Computed values

r²SCAN gives antifluorite Mg$_{2}$Pb (+1.5% biaxial strain in the (001) plane) a lowest optical phonon at the zone centre (negative if imaginary) of 169.1 cm⁻¹. PET-OMat-S (machine-learned potential) predicts that PbTiO$_{2}$S (#123) has a lowest optical phonon at the zone centre (negative if imaginary) of -336.3 cm⁻¹. GGA-PBE gives tetragonal Sr$_{2}$MgWO$_{6}$ (-1% biaxial strain in the (001) plane) a lowest optical phonon at the zone centre (negative if imaginary) of 44.87 cm⁻¹. PET-OMat-S (machine-learned potential) predicts that TaSi$_{3}$C$_{4}$ (#156) has a lowest optical phonon at the zone centre (negative if imaginary) of 88.76 cm⁻¹. GGA-PBEsol gives ordered AlP$_{0.25}$As$_{0.75}$ (#215) a lowest optical phonon at the zone centre (negative if imaginary) of 94.27 cm⁻¹. GGA-PBEsol predicts that anatase-type SnO2 (I41/amd) has a lowest optical phonon at the zone centre (negative if imaginary) of 142.7 cm⁻¹, a mean electronic relative permittivity of 4.188 and a long-wavelength refractive index (mean over directions) of 2.046. Measurements on SnO2 (P42/mnm) find a refractive index of 1.997 (at 589 nm). Measurements on SnO2 (rutile, P42/mnm) find an electronic permittivity of 4 (directional average). Tersoff (force field) predicts that C2Si (P3m1) (-1.2% biaxial strain in the (0001) plane) has a lowest optical phonon at the zone centre (negative if imaginary) of 279.8 cm⁻¹. GGA-PBEsol gives InSb (#123) (on the lattice of BiSb) a lowest optical phonon at the zone centre (negative if imaginary) of 15.11 cm⁻¹. SevenNet-0 (machine-learned potential) predicts that PbSnTi$_{2}$O$_{6}$ (#123) has a lowest optical phonon at the zone centre (negative if imaginary) of -208.5 cm⁻¹. GGA-PBE gives Sr2TiSnO6 (P4/mbm) a lowest optical phonon at the zone centre (negative if imaginary) of -160.0 cm⁻¹, a mean electronic relative permittivity of 5.167 and a long-wavelength refractive index (mean over directions) of 2.273. PET-MAD-S 1.6 (machine-learned potential) gives ScGa$_{2}$AlN$_{4}$ (#8) a lowest optical phonon at the zone centre (negative if imaginary) of 150.1 cm⁻¹. EAM (force field) predicts that Co$_{7}$PtPd$_{6}$ (#123) has a lowest optical phonon at the zone centre (negative if imaginary) of 35.92 cm⁻¹.